TlCdAsTe3 [P21/m] | r²SCAN+rVV10 | electrons per atom (filled shells, Tl 6s) 1.9 | band centre from the valence band top (filled shells, Tl 6s) -4.90 eV | electrons per atom (filled shells, Tl 6p) 1.2 | band centre from the valence band top (filled shells, Tl 6p) -3.83 eV | electrons per atom (filled shells, Cd 4d) 10 | band centre from the valence band top (filled shells, Cd 4d) -8.53 eV
Ba2CoB6O12 [R-3] | r²SCAN+U | hole mass (in the ab plane) 8.9 m_e
CrSiF6·4H2O [P21/c] | HSE06 hybrid DFT | sizes of the largest moments within atomic spheres (Cr) 3.19 μB
Y2RhPd [P4/mmm] | r2SCAN meta-GGA | colour CIELAB (L*) 72 | colour CIELAB (a*) 8 | colour CIELAB (b*) 4 | colour CIELAB (C*) 9
Y3Cu2CmO8 [P4mm] | r²SCAN+U | nearest neighbours (Cu–O) 1.93 Å | nearest neighbours (Y–O) 2.24 Å | nearest neighbours (Cm–O) 2.30 Å
Sr2MgBiSb [Cmc21] | r²SCAN+rVV10 | bulk modulus 32 GPa
NbV2Sn [P4/mmm] | r²SCAN with spin–orbit coupling | orbital moments (spins along c, V) -0.023 μB | orbital moments (spins along a, V) -0.022 μB
La3Rh4Ga4 [C2/m] | r2SCAN meta-GGA | states at the Fermi level 0.65 per eV per atom
Zn6Ga12Sn [R-3m] | r2SCAN meta-GGA | permittivity at 633 nm (ε1) -37 | permittivity at 633 nm (ε2) 26
HfPdAs2 [P4/nmm] | r2SCAN meta-GGA | field gradient Vzz (Hf) -4.26 ×10²¹ V/m² | field gradient's asymmetry (Hf) 0.00 | quadrupole coupling size (Hf) 347 MHz | highest NQR line (Hf) 74.4 MHz
CsWH2Cl8 [P-1] | r²SCAN+U+rVV10 | mean electron effective mass 5.90 m_e
KNi2S2 [I4/mmm] | r2SCAN meta-GGA | plasma frequency 2.27 eV | rms Fermi velocity 2.42 ×10⁵ m/s | resistivity times mean free path 25.0 ×10⁻¹⁶ Ω m² | lowest plasma frequency 1.71 eV | highest plasma frequency 2.50 eV | resistivity times mean free path along best axis 20.7 ×10⁻¹⁶ Ω m²